Simulation summary

Calculations on Bi<sub>2</sub>MgSr<sub>2</sub> (Cmc2<sub>1</sub>) with r2SCAN+SOC yield a computed lowest direct bandgap of 0.549 eV. As measured, CuInS2 (tetragonal, I-42d) has a band gap of 1.5 eV (direct). With HSE12s, we obtain for CuAu-ordered copper indium disulfide a computed lowest direct bandgap of 1.352 eV.